{"formula": "Hf₃C₂F", "sg": "No. 164", "xc": "SevenNet-0 (machine-learned potential)", "isotropic shear modulus μ (Hill approximation) [GPa]": 90.23, "E_Hill [GPa]": 237.9, "single-crystal elastic constant C11 [GPa]": 324.4, "single-crystal elastic constant C12 [GPa]": 151.2, "single-crystal elastic constant C13 [GPa]": 159.3, "single-crystal elastic constant C33 [GPa]": 378.6}
{"formula": "La₃CuSnSe₇", "sg": "No. 173", "xc": "HSE06", "calculated lowest direct band-gap energy E_dir [eV]": 2.311}
{"formula": "Er₂ScInO", "sg": "No. 123", "xc": "PBEsol", "remark": "doubtful", "crystallographic density Dx [g/cm^3]": 8.627, "lattice constant a [Å]": 4.701, "c [Å]": 4.445, "mean distance d_avg of the 2 nearest atoms from the Er site [Å]": 2.350}
{"formula": "Ba₂Bi₂O₂S₃", "sg": "No. 12", "xc": "r2SCAN", "remark": "without LO-TO splitting", "ω_max(Γ) [cm-1]": 568}